First-principles data

r2SCAN predicts that Co substituting for Cu at the coincidence interface of Al-terminated θ-CuAl2(001) with N-terminated WC-type TaN(0001) (substituting on the most compressed Cu site, one solute atom per 1.08 nm², matched at 3:15 surface cells, rotated by 15°, TaN strained by 0.1% and -3.7%) (remark: not checked against measurements; an idealized interface, with no sites tried inside the TaN) has an impurity segregation energy with respect to a substitutional lattice site in bulk CuAl2 (negative if bound) of 0.30 eV.
r2SCAN predicts that In at an Al site of the [001] Σ5 (310) symmetric tilt grain boundary in θ-CuAl2 (solute swapped for an Al atom 1.5 Å from the plane of the boundary, one per 0.91 nm² of boundary area) (remark: not checked against measurements) has an impurity segregation energy with respect to a substitutional lattice site in bulk CuAl2 (negative if bound) of -0.11 eV.